{"compound": "Li5Sn2", "space_group": "R-3m", "method": "r2SCAN", "mean density of states in a window of roughly ±0.4 eV centred on EF [states/eV per atom]": 0.153}
{"compound": "TiTaRu2", "space_group": "P4/mmm", "method": "r2SCAN", "remark": "doubtful", "mean density of states in a window of roughly ±0.4 eV centred on EF [states/eV per atom]": 0.685}
{"compound": "TaWS3Te", "space_group": "P3m1", "system": "neutral S vacancy (site 2 of 3), 24-atom cell", "method": "LDA", "remark": "doubtful", "mean density of states in a window of roughly ±0.4 eV centred on EF [states/eV per atom]": 0.410}
{"compound": "TiTaC2", "space_group": "R-3m", "system": "neutral N in an interstitial position, 28-atom cell", "method": "PBEsol", "mean density of states in a window of roughly ±0.4 eV centred on EF [states/eV per atom]": 0.267}